We ran r²SCAN on SrCaMg2Cu4 intermetallic (P4/mmm) (SL with (m, n) = (1, 1)) and found that its ΔHf is 0.0 eV atom⁻¹. When Al2AsP (P-3m1) (SL with (m, n) = (2, 2)) is calculated with GGA-PBEsol, the ΔHf is -0.3 eV atom⁻¹. When NbMoIr2Co4 intermetallic (Pm) (SL with (m, n) = (1, 1)) is calculated with SevenNet-0 (machine-learned potential), the ΔHf is -0.2 eV atom⁻¹. When CoSi2 (I4/mcm) is calculated with SevenNet-l3i5 (machine-learned potential), the ΔHf is -0.3 eV atom⁻¹. When CoSi2 (Fm-3m) is measured, the formation enthalpy is -102.9 kJ/mol.